Computed values

Formula; Symmetry; Theory; Atomic volume [A^3/atom]
orthorhombic Hf3WCo2Ge3; Amm2, orthorhombic; r²SCAN; 16